Computed values

DFT-r2SCAN predicts that orthorhombic Ba<sub>6</sub>Mg<sub>7</sub>H<sub>26</sub> (space group Immm, No. 71) has a mean Bader charge on barium atoms of 1.45 e, a mean Bader charge on magnesium atoms of 1.66 e and a mean Bader charge on hydrogen atoms of -0.78 e.
DFT-r2SCAN gives monoclinic Mg<sub>2</sub>MnTiN<sub>4</sub> (space group P2/m, No. 10) a second-order elastic constant C<sub>44</sub> of 147 GPa, a second-order elastic constant C<sub>55</sub> of 151 GPa, a second-order elastic constant C<sub>66</sub> of 186 GPa, a second-order elastic constant C<sub>15</sub> of 3.5 GPa, a second-order elastic constant C<sub>25</sub> of -9.5 GPa and a second-order elastic constant C<sub>35</sub> of 0.3 GPa.